Simulation summary

Zr2MnCu (Immm), +3% biaxial strain in the (001) plane
functional: DFT-PBEsol
density of states within about 0.4 eV of the Fermi energy: 0.946 states/eV per atom
strain energy: 17.13 meV/atom
average in-plane normal stress (+ tensile, − compressive): 5.902 GPa

AsGaCl₆ (R3̄)
functional: SevenNet-0 (machine-learned potential)
softest optical mode frequency at q = 0 (negative if unstable): -173.5 1/cm

TaRuPd₄ (F4̄3m)
functional: SevenNet-0 (machine-learned potential)
volume: 16 A^3/atom

CaZrSe₃ (Pnma)
functional: PET-OMAD-S (machine-learned potential)
formation energy: -1.6 eV per atom

NbCo₂Ag (P4/mmm), P4/mmm configuration, 33% heteroatomic pairs
functional: PET-OMat-S (machine-learned potential)
energy relative to the Fm3̄m ordering: -59.06 meV/atom

GeSi₈C (R3m), -3% [112̄0] uniaxial strain
functional: DFT-r2SCAN
unit cell dimension a: 3.727 Å
lattice parameter c: 46.02 Å
volumetric mass density: 2.841 g/cm^3
average nearest-neighbor distance: 2.200 Å
shortest C–neighbor distance in the first coordination shell: 1.901 Å
first-shell C bond distance (max.): 1.901 Å

VFe₃ (Pm3̄n)
functional: DFT-PBEsol
remark: doubtful
magnetic moment per atom: 1.3 μ_B/atom

MgSc₄Al₅ (P4/mmm), biaxial ε∥ = -1.5%, (001) plane
functional: DFT-PBEsol
density of states within about 0.2 eV of the Fermi energy: 0.637 states/eV per atom
strain energy: 1.714 meV/atom
average in-plane normal stress (+ tensile, − compressive): -0.739 GPa

Ge₂Si₅ (R3m)
functional: DFT-PBEsol
formation energy: 0.0 eV per atom

YTaN₂ (P6₃/mmc)
functional: DFT-r2SCAN
volume: 12 A^3/atom

C₄H₁₀F₄PbS₂ (P2₁/c)
functional: HSE06+D3
theoretical Eg: 3.9 eV

Hf₂OCl₅ (I4/mmm), biaxial ε∥ = -2%, (001) plane
functional: DFT-r2SCAN
density of states within about 0.2 eV of the Fermi energy: 0.293 states/eV per atom
strain energy: 11.73 meV/atom
average in-plane normal stress (+ tensile, − compressive): -3.460 GPa

Y₇Ir₂Te₂ (Imm2), biaxial ε∥ = +0.5%, (010) plane
functional: DFT-r2SCAN
volume: 27 A^3/atom

Mn₂SnPb₃ (Fmm2), biaxial ε∥ = +2.4%, (001) plane
functional: DFT-PBEsol
magnetic moment per atom: 1.1 μ_B/atom

TiN (P6̄m2)
functional: DFT-PBEsol
longitudinal wave speed cL in a polycrystal: 9.632 km/s
transverse acoustic velocity vT in polycrystalline form: 5.596 km/s
elastic Debye temperature θD: 871.2 K
lab value: TiN (B1, Fm-3m): Debye temperature = 636 K (calorimetric, computed per mole of metal atoms, not per mole of all atoms, low-temperature specific heat); TiN (Fm-3m): longitudinal speed of sound = 9.4 km/s (Brillouin scattering), transverse speed of sound = 5.72 km/s (Brillouin scattering)

CH₄N₂Se (P4̄2₁m)
functional: r2SCAN+D4
remark: doubtful
hole eff. mass (directional harmonic avg.): 2.252 m₀

Co2Pt2PdNi (P4mm), -0.75% biaxial strain in the (001) plane
functional: DFT-r2SCAN
density of states within about 0.2 eV of the Fermi energy: 0.890 states/eV per atom
spin polarisation of the electronic states near the Fermi level: -67.39 %
maximum local spin moment: 2.202 Bohr magnetons

Fe₃GaSn₂ (P6/mmm)
functional: SCAN
remark: not the ground state
theoretical Eg: 0.0 eV

BaMoV2O8 (P-3m1)
functional: DFT-r2SCAN
real part of the complex refractive index at 589 nm: 1.684
real part of the complex refractive index at 193 nm: 1.708

ordered Mg₀.₁₂₅Hg₀.₈₇₅S₀.₅Se₀.₅ (P3m1), biaxial ε∥ = +2.4%, (112̄0) plane
functional: DFT-r2SCAN
strain energy: 6.804 meV/atom
average in-plane normal stress (+ tensile, − compressive): 1.725 GPa

NbNi2Al (P4/mmm)
functional: OFR2
density of states within about 0.2 eV of the Fermi energy: 0.681 states/eV per atom

Ag₉Al₅Ga (R3)
functional: r2SCAN+rVV10
formation energy: 0.0 eV per atom

TiRh₂Al₅ (Cm), +1.6% [001] uniaxial strain
functional: DFT-r2SCAN
density of states within about 0.2 eV of the Fermi energy: 0.486 states/eV per atom
strain energy: 1.922 meV/atom
uniaxial stress (tension positive): 2.545 GPa

Sr₂LuSbO₆ (C2/m)
functional: mBJ
theoretical minimum vertical band gap: 5.312 eV